Computed values

With r²SCAN+rVV10, we obtain for the (001) surface of CaPt3O6 (Cmmm) (remark: may be polar) a surface energy γ of 1.79 J m⁻².

With r2SCAN meta-GGA, we obtain for the (001) surface of Hf5O2N5 (C2/m) a surface energy γ of 1.62 J m⁻².

With r2SCAN meta-GGA, we obtain for the Ag8CuHg4Ge3O16(10-1) surface (P1) a surface energy γ of 0.42 J m⁻².

With r²SCAN+rVV10, we obtain for the (110) surface of Lu3Rh2Cd (P4/mmm) a surface energy γ of 1.54 J m⁻².

Calculations on the (031) face of Mn2Ni5Ge (manganese nickel germanide) (Pbam) with r2SCAN meta-GGA yield a surface energy γ of 1.97 J m⁻².

Calculations on the Pd8Ge2As(201) surface (C2/m) with r2SCAN meta-GGA yield a surface energy γ of 1.24 J m⁻².

Calculations on the (001) surface of Zn2Sn2SbP3 (C2) with r2SCAN meta-GGA yield a surface energy γ of 0.65 J m⁻².

Calculations on the AgAsSe(011) surface (Pnma) with r²SCAN+rVV10 yield a surface energy γ of 0.42 J m⁻².

Calculations on the Pd2SbPo(10-11) surface (P-6m2) (another termination) with r²SCAN+rVV10 yield a surface energy γ of 0.83 J m⁻².

With r²SCAN+rVV10, we obtain for the (105) face of Gd3Pd4Si4 (gadolinium palladium silicide) (Immm) a surface energy γ of 1.61 J m⁻².

Calculations on the (0001) face of Hf2InN (hafnium indium nitride) (P63/mmc) with r2SCAN meta-GGA yield a surface energy γ of 1.86 J m⁻².

Calculations on the (10-3) face of VS3 (vanadium sulfide) (P21/m) with r²SCAN+D4 yield a surface energy γ of 0.23 J m⁻².

Calculations on the (101) face of NaAlSe2 (sodium aluminum selenide) (I-42d) with r2SCAN meta-GGA yield a surface energy γ of 0.46 J m⁻².

Calculations on the (010) face of CuCdVO4 (copper cadmium vanadium oxide) (Cmcm) with r²SCAN+U+rVV10 yield a surface energy γ of 0.71 J m⁻².

Calculations on the (010) surface of Ni2Te4Br (Cmcm) with r²SCAN+rVV10 yield a surface energy γ of 0.19 J m⁻².

Calculations on the (10-1) face of Nb10C7 (niobium carbide) (C2/m) with r2SCAN meta-GGA yield a surface energy γ of 2.20 J m⁻².